First-principles data

Cr2PdTe6 in P-31m was studied in DFT-LDA (remark: doubtful: it includes the strain energy of another functional's geometry), where its formation energy equals -0.1 eV/atom. Within DFT-LDA, UNI in P4/nmm (remark: doubtful) is found to have a density of states within about 0.2 eV of the Fermi level of 1.915 states/eV per atom and a spin polarisation near the Fermi level of 99.85 %. Neutral antisite In on the Mn sublattice in MnIn2GeO6 in R3 (40-atom supercell, referenced to the pure elements) was studied in HSE06 hybrid DFT (remark: doubtful: it includes the strain energy of another functional's geometry), where its formation energy equals 2.3 eV. Within r²SCAN+rVV10, neutral C at an interstitial site in ScMnGe in P31m (27-atom supercell, referenced to the pure elements) (remark: doubtful: it includes the strain energy of another functional's geometry) is found to have a formation energy of 0.4 eV. Neutral antisite Ga on the Al sublattice in CaGa2Al in Pnma (32-atom supercell, referenced to the pure elements) was studied in DFT (PBEsol), where its formation energy equals -0.1 eV. Within r2SCAN meta-GGA, a (001)-oriented PtNi2 surface in I4_1/amd (16.5 Å thick) is found to have a surface energy of 2.1 J/m2. Within DFT (PBEsol), a (10-11)-oriented indium(I) selenide surface in P-3m1 (8.9 Å thick) is found to have a work function of 3.9 eV. YPt2Ga in P6_3/mmc was studied in SevenNet-l3i5 (machine-learned potential), where its elastic constant C44 equals 38.07 GPa, its Poisson's ratio (Hill average) equals 0.389, its longitudinal speed of sound in a polycrystal equals 3.659 km/s, its transverse speed of sound in a polycrystal equals 1.559 km/s and its elastic Debye temperature equals 196.3 K. Within HSE06 hybrid DFT, a (11-20)-oriented potassium hexafluoroarsenate surface in R-3m (7.5 Å thick) is found to have a surface energy of 0.1 J/m2. Within r2SCAN meta-GGA, a (010)-oriented Ga2AlPAs2 surface in Imm2 (5.9 Å thick) is found to have a surface energy of 0.9 J/m2. Within vdW-DF3-opt2, a (110)-oriented HfPd4Au4 surface in I4/mmm (12.2 Å thick) (remark: doubtful: it includes the strain energy of another functional's geometry) is found to have a surface energy of 1.4 J/m2. CaHgAs in C2/m was studied in r2SCAN meta-GGA, where its calculated band gap equals 0.4 eV. Within HSE06 hybrid DFT, a (110)-oriented K2MnHgCl6 surface in P-1 (14.4 Å thick) (remark: not the ground state) is found to have a mean distance to the nearest neighbour of 2.500 Å, a distance between the film's outermost nuclei of 16.38 Å and a shortest distance between two atoms of 2.304 Å. Within r2SCAN meta-GGA, a (110)-oriented Sc5Co4Ga surface in P4/mmm (8.8 Å thick) (remark: doubtful) is found to have a spin polarisation near the Fermi level of -18.91 %. a (100)-oriented HfNb5C4 surface in C2/m (6.6 Å thick) was studied in HSE06 hybrid DFT (remark: doubtful), where its density of states within about 0.2 eV of the Fermi level equals 0.611 states/eV per atom. a (010)-oriented LaY2RhPd2Sn3 surface in Amm2 (12.9 Å thick) was studied in HSE03, where its density of states within about 0.2 eV of the Fermi level equals 0.372 states/eV per atom. The (110) surface of NbW2Mo8 in C2/m (8.3 Å film) was studied in SevenNet-0 (machine-learned potential), where its surface energy equals 3.0 J/m2. Within HSE06 hybrid DFT, CuIn2Se3Cl in Cm is found to have a calculated smallest direct gap of 1.323 eV. Within SOGGA, the (110) surface of CaPtZn3 in Cmcm (5.1 Å film) (remark: doubtful) is found to have a density of states within about 0.2 eV of the Fermi level of 0.442 states/eV per atom. Within r2SCAN meta-GGA, a S dopant on a C site in rock-salt niobium carbide (1 in every 27 substituted) is found to have a lattice constant a of 4.508 Å, a mean distance from the doped site to its 6 nearest neighbours of 2.461 Å and a change in volume per atom of 1.718 %. a (10-11)-oriented Li2CaAg2P2 surface in R-3m (7.3 Å thick) was studied in MS-B86bl (remark: doubtful: it includes the strain energy of another functional's geometry), where its surface energy equals 0.8 J/m2. ZnInAsSe in R3m was studied in r²SCAN-L, where its hole mass (harmonic mean over directions) equals 0.113 m_e. Within DFT-LDA, a neutral Al-on-Pt antisite in TaPtAl in F-43m (24-atom cell, from the pure elements) (remark: doubtful: it includes the strain energy of another functional's geometry) is found to have a formation energy of 5.0 eV. Ga2Al3As2Sb3 in R3m was studied in DFT (PBEsol) (remark: without LO-TO splitting), where its highest zone-center phonon equals 356 cm-1. Within r2SCAN meta-GGA, the (100) surface of ZrZn2Sb in I-4m2 (4.0 Å film) is found to have a mean distance to the nearest neighbour of 2.778 Å, a distance between the film's outermost nuclei of 2.665 Å and a shortest distance between two atoms of 2.732 Å. Within BEEF-vdW, ordered W2.5Mo0.5Al in P-4m2 is found to have a density of states within about 0.4 eV of the Fermi level of 0.416 states/eV per atom. Within r2SCAN meta-GGA, a neutral Ru vacancy (12-fold site) in Zr4Ru7Si6 in Im-3m (34-atom cell, from the pure elements) is found to have a formation energy of 1.9 eV. A (110) film of Y2RuCo (about 7 Å thick) was studied in DFT-LDA, where its density of states within about 0.2 eV of the Fermi level equals 1.459 states/eV per atom, its spin polarisation near the Fermi level equals -44.68 % and its largest spin moment on one atom equals 0.727 μB. Within DFT-LDA, Ga4SiGeTe2 in I-4 (remark: doubtful: it includes the strain energy of another functional's geometry) is found to have a formation energy of -0.1 eV/atom. a (001)-oriented AgCuAu2Sn2 surface in Immm (20.3 Å thick) was studied in LDA (VWN) (remark: doubtful), where its density of states within about 0.2 eV of the Fermi level equals 0.426 states/eV per atom. Within r²SCAN+rVV10, a Pd dopant on a Sn site in chalcopyrite zinc tin arsenide (1 in every 8 substituted) (remark: doubtful) is found to have a substitution energy of 1.4 eV. a (010)-oriented Pb4SSeTe2 surface in C2/m (6.6 Å thick) was studied in HSE06 hybrid DFT, where its calculated smallest direct gap equals 0.581 eV.